According to PBE+U, alpha-V2O5 has a calculated bandgap energy of 2.39 eV. In experiments on it, the band gap is 2.34 eV. At the DFT (PBEsol) level, TiNiGe2 [Pmn21] shows a density of states N(E) averaged over approximately EF ± 0.2 eV of 0.421 states/eV per atom. According to DFT (LDA), MnFe2Ni3 [P2/m] (remark: doubtful: it includes the strain energy of another functional's geometry) has an E_form of 0.00 eV atom⁻¹. At the r²SCAN+D3(BJ) level, the (0001) face of Li2MgPb [P63/mmc] (13.0 Å thin film) (remark: doubtful: it includes the strain energy of another functional's geometry) shows a surface formation energy of 0.47 J/m². At the DFT (PBE) level, ordered Mg0.2Zn0.8O [R3m] shows a Hill-averaged shear modulus GH of 42.11 GPa, an E_VRH of 113.7 GPa, a C11 of 201.3 GPa and a C12 of 97.01 GPa. According to PBE+D3(BJ), the (11-20) face of wurtzite LiCl (11.8 Å thin film) has an ionization energy of 7.59 eV. According to PW91, the (11-20) face of Ga2AlP3 [P3m1] (7.7 Å thin film) has a calculated minimum vertical band gap of 1.560 eV. At the DFT (r2SCAN) level, a neutral Mg self-interstitial in CaMg14Nb [P-6m2] (supercell size: 48 atoms, reference: pure elements) (remark: doubtful: it includes the strain energy of another functional's geometry) shows an E_f of 1.64 eV.